monoclinic Pt2GeSi(010) (space group P2_1/m, No. 11), 5.5-Å-thick slab
functional: DFT-PBEsol
surface energy γ: 1.5 J/m^2

rutile GeO2 (space group P42/mnm), (100) surface, 6.6 Å film
functional: DFT-PBE
remark: doubtful: it includes the strain energy of another functional's geometry
surface energy γ: 0.9 J/m^2

Pd2Pt4Ge3 (space group Amm2), (010) surface, 5.8 Å film
functional: DFT (LDA)
surface energy γ: 1.8 J/m^2

monoclinic HfO2(010), 7.7-Å-thick slab
functional: PET-MAD-S 1.6 (machine-learned potential)
surface energy γ: 2.8 J/m^2

cubic PtZrSi(110) (space group F-43m, No. 216), 4.3-Å-thick slab
functional: DFT-PBEsol
surface energy γ: 2.1 J/m^2

scotlandite (PbSO3), (010) facet, 5.3-Å-thick slab
functional: DFT (r2SCAN)
surface energy γ: 0.3 J/m^2

MgCd3S2Te2 (space group R3m), (11-20) surface, 10.8 Å film
functional: PET-OMAD-S (machine-learned potential)
surface energy γ: 0.3 J/m^2

L11 CuNi(11-20) (space group R-3m, No. 166), 7.5-Å-thick slab
functional: revPBE
remark: doubtful: it includes the strain energy of another functional's geometry
surface energy γ: 1.8 J/m^2

Hf2Zr2N3 (space group R3m), (11-20) surface, 4.8 Å film
functional: PET-MAD-S 1.6 (machine-learned potential)
surface energy γ: 2.5 J/m^2

tetragonal Zn5S2Se2Te(100) (space group I-4m2, No. 119), 6.1-Å-thick slab
functional: AM05
surface energy γ: 0.4 J/m^2

orthorhombic CrCuF4(100) (space group Cmmm, No. 65), 6.8-Å-thick slab
functional: DFT-PBEsol
remark: doubtful
surface energy γ: 1.0 J/m^2

rhombohedral CrTiC2(11-20) (space group R-3m, No. 166), 5.9-Å-thick slab
functional: DFT-PBE
remark: doubtful: it includes the strain energy of another functional's geometry
surface energy γ: 2.8 J/m^2

cubic Cs2GeCl6(111) (space group Fm-3m, No. 225), 11.8-Å-thick slab
functional: PET-OMat-S (machine-learned potential)
surface energy γ: 0.1 J/m^2

Ti2CN (space group P4/mmm), (110) surface, 6.4 Å film
functional: PET-MAD-S 1.6 (machine-learned potential)
surface energy γ: 1.7 J/m^2

B2 TiRu(110) (space group Pm-3m, No. 221), 4.3-Å-thick slab
functional: DFT-PBEsol
surface energy γ: 2.6 J/m^2

monoclinic Al3Ga2As5(11-20) (space group Cm, No. 8), 4.0-Å-thick slab
functional: DFT (LDA)
remark: doubtful: it includes the strain energy of another functional's geometry
surface energy γ: 0.7 J/m^2